At the r²SCAN level, the (101) surface of MgCdS2 (I-42d, #122) shows an E_surf of 0.53 J/m^2.

Measurements on Ni (Fm-3m) find a mean surface energy of 1.73 J/m². At the r²SCAN level, the (331) surface of fcc nickel shows an E_surf of 2.46 J/m^2.

At the r²SCAN level, the (211) surface of ScZrC (F-43m, #216) shows an E_surf of 1.85 J/m^2.

At the r²SCAN level, the (10-11) surface of La3TaSeS6 (P63, #173) shows an E_surf of 0.49 J/m^2.

At the r2SCAN+D4 level, the (0001) surface of copper(II) telluride (P3m1, #156) shows an E_surf of 0.23 J/m^2.

According to r2SCAN+rVV10, the (11-20) surface of W2Be17 (R-3m, #166) has an E_surf of 2.84 J/m^2.

At the r²SCAN level, the (010) surface of Ba3H5I (Cmcm, #63) shows an E_surf of 0.30 J/m^2.

At the r2SCAN+rVV10 level, the (021) surface of InSn2Te2I (Cmcm) shows an E_surf of 0.31 J/m^2.

At the r²SCAN level, the (110) surface of MgZnAlO2(BO3) (P2/m) (remark: may be polar) shows an E_surf of 2.02 J/m^2.

According to r2SCAN+rVV10, the (10-12) surface of NiAs-type vanadium monotelluride (P63/mmc, #194) has an E_surf of 0.96 J/m^2.

According to r2SCAN+rVV10, the (11-21) surface of trisodium arsenide (P63cm, #185) has an E_surf of 0.49 J/m^2.

At the r²SCAN level, the (10-17) surface of AgTaO3 (R-3) shows an E_surf of 0.53 J/m^2.

According to r²SCAN, the (10-2) surface of Na6Mg2Al2HfSnO12 (C2, #5) has an E_surf of 0.88 J/m^2.

At the r²SCAN level, the (11-22) surface of Ca6IrCu5As6 (P-62m, #189) shows an E_surf of 0.95 J/m^2.

According to r²SCAN, the (111) surface of D022 VPt3 (I4/mmm) has an E_surf of 2.19 J/m^2.

At the r²SCAN level, the (010) surface of CaPrGe3 (Cmcm) shows an E_surf of 0.51 J/m^2.

According to r²SCAN, the (10-1) surface of Pb12HgZr11O36 (P1) has an E_surf of 0.90 J/m^2.

According to r2SCAN+rVV10, the (001) surface of PaTe3 (P21/m, #11) has an E_surf of 0.18 J/m^2.

According to r²SCAN, the (100) surface of aluminium selenide (Cc, #9) (remark: perhaps lowered by a distortion) has an E_surf of 0.51 J/m^2.

According to r²SCAN, the (100) surface of La4Sc4PSe10Br (P1) (remark: may be polar) has an E_surf of 0.64 J/m^2.

At the r²SCAN level, the (031) surface of Zr36O37 (Amm2) shows an E_surf of 1.73 J/m^2.

At the r²SCAN level, the (10-13) surface of YZrRe3Os (P63mc, #186) shows an E_surf of 2.64 J/m^2.

At the r²SCAN level, the (001) surface of La2Hf3N6 (C2/m) shows an E_surf of 1.04 J/m^2.

At the r²SCAN level, the (100) surface of Cs4TeO5 (I4) (remark: perhaps lowered by a distortion) shows an E_surf of 0.32 J/m^2.

At the r²SCAN level, the (100) surface of Tm5Ru2 (C2/c, #15) shows an E_surf of 1.18 J/m^2.

At the r²SCAN level, the (302) surface of MgMo9Zn7Al18Ge (P1, #1) shows an E_surf of 1.74 J/m^2.

According to r²SCAN, the (111) surface of TiPd2Be (Fm-3m) has an E_surf of 1.86 J/m^2.

According to r²SCAN, the (011) surface of Cu27Se16 (Pm, #6) (remark: perhaps lowered by a distortion) has an E_surf of 0.23 J/m^2.

According to r²SCAN, the (10-12) surface of CaCrTeO6 (P-31c, #163) has an E_surf of 0.74 J/m^2.

According to r2SCAN+D4, the (100) surface of neodymium tritelluride (P21/m, #11) has an E_surf of 0.30 J/m^2.

At the r²SCAN level, the (0001) surface of Ti2W2AlC3 (P63/mmc, #194) shows an E_surf of 2.44 J/m^2.

According to r2SCAN+rVV10, the (102) surface of CuHgBeAlTe4 (I-4, #82) has an E_surf of 0.48 J/m^2.